Calculated properties

r²SCAN predicts that Rb2Pt3ZrS6 [Fmmm, no. 69] has a cohesive energy with spin-orbit coupling of 4.52 eV/atom.
r²SCAN predicts that Y12Co6Pd [Im-3, no. 204] has a volume of 23.5 Å³/atom.